DFT results

Q: What does ωB97M-V/C-PCM//B3LYP-D4 give for the oxidation of the Ge–H bond in the SiGe cluster model GeH(SiH3)F–H by HO2⁻ in water (3 further explicit waters, etchant at 1 mol/L, multistep oxidation) (remark: this method missed its lab check; probably too high, as this functional overestimates saddles with a long O-O bond; ωB97M-V's barriers for Ge and SiGe are far above those from measured etch rates)?
A: The Gibbs free energy barrier at 25 °C (largest rise from the reactants or any preceding minimum) is 122.7 kJ/mol and the log10(k_Eyring/s⁻¹) per bond at 25 °C with 1 mol/L etchant is -8.7.

Task: estimate the ωB97M-V/C-PCM//B3LYP-D4 result for the aqueous cleavage of the Si-O bond of Si(OH)2-O in the ring Si(OH)2O(SiH2O)3 (a cluster model of SiO2) by water (helped by H3PO4) (3 further explicit waters, etchant at 1 mol/L, an alternative to the lowest path found, associative path) (remark: this method missed its lab check).
Answer: Gibbs free energy barrier at 25 °C (largest rise from the reactants or any preceding minimum) 105.3 kJ/mol

Q: What does PBE0-D3(BJ)/SMD//B3LYP-D4 give for hydrolysis of the Si–Ge bond in the SiGe cluster model SiH(GeH3)2-GeH3 by H2O in aqueous solution (3 further explicit waters, in pure water, an alternative to the lowest path found, direct path with no adduct) (remark: this method missed its lab check; rough, as a constrained structure stands in for a saddle; ωB97M-V's barriers for Ge and SiGe are far above those from measured etch rates)?
A: The Gibbs free energy barrier at 25 °C (largest rise from the reactants or any preceding minimum) is 135.1 kJ/mol.

Task: estimate the PBE0-D3(BJ)/SMD//B3LYP-D4 result for the aqueous Si-N bond-breaking etch reaction between two HF molecules and the Si(NHSiH3)2(OH)-NHSiH3 cluster model of SiN_x (3 further explicit waters, etchant at 1 mol/L, its parts already together, an alternative to the lowest path found, associative path) (remark: this method missed its lab check; the vibrations don't confirm a saddle; ωB97M-V's Si-N barriers are far below those from measured etch rates).
Answer: Gibbs free energy barrier at 25 °C (largest rise from the reactants or any preceding minimum) 53.2 kJ/mol